Computed values

According to TASK on r2SCAN geometries, ZnO:Y (P63mc, [Y] = 2.6×10²¹ cm⁻³, 6.25% of Zn sites) (periodic charge-neutral doping, pristine r2SCAN lattice constants, SOC not included) (remark: the same calculation in HSE06 missed its lab check) has a Burstein–Moss shift of the undoped host at the same electron concentration in the rigid-band approximation of 1.948 eV, a rigid-band electron optical effective mass of the undoped host at equal carrier density of 0.559 m_0 and an unscreened Drude plasma frequency of the pure host with equivalent rigid-band electron doping of 2.55 eV.

According to LAK on r2SCAN geometries, tetragonal SnO2 (P42/mnm) with 4.17% of the Sn atoms replaced by Sb (1.1×10²¹ cm⁻³) (periodic charge-neutral doping, pristine r2SCAN lattice constants, SOC not included) (remark: the same calculation in HSE06 missed its lab check) has a Burstein–Moss shift of the undoped host at the same electron concentration in the rigid-band approximation of 1.445 eV, a rigid-band electron optical effective mass of the undoped host at equal carrier density of 0.408 m_0 and an unscreened Drude plasma frequency of the pure host with equivalent rigid-band electron doping of 1.97 eV.

At the HSE06 on r2SCAN geometries level, InAs (F-43m) at 6.25% S occupancy of the As site (1.1×10²¹ S atoms per cm³) (without spin-orbit coupling, r2SCAN+rVV10 cell size and shape kept as before doping, periodically spaced neutral dopants) (remark: this method missed its lab check; the sampled k-points may miss some valleys) shows an absorption-edge upshift ΔE (undoped host + jellium, same electron concentration n) of 1.578 eV, a m*_opt (undoped host + jellium, same electron concentration) of 0.248 m_0 and an unscreened ωp of the jellium-compensated pristine host at equal electron concentration of 2.49 eV.

According to LAK on r2SCAN geometries, tetragonal SnO2 (P42/mnm) with 6.25% of the Sn atoms replaced by W (1.7×10²¹ cm⁻³) (periodic charge-neutral doping, pristine r2SCAN lattice constants, SOC not included) (remark: the same calculation in HSE06 missed its lab check; dopant states pin the Fermi level, so the carrier count is an estimate) has a Burstein–Moss shift of the undoped host at the same electron concentration in the rigid-band approximation of 1.002 eV, a rigid-band electron optical effective mass of the undoped host at equal carrier density of 0.352 m_0 and an unscreened Drude plasma frequency of the pure host with equivalent rigid-band electron doping of 1.52 eV.